First-principles data

compound	space group	theory	remark	total-energy difference E − E(ordered I4/m) [meV/atom]
O6SnSr2Ti	P4/mcc	PBE+U	doubtful: it includes the strain energy of another functional's geometry	8.802
Sr2HfZrO6	P4/mcc	DFT (PBE)	doubtful: it includes the strain energy of another functional's geometry	0.169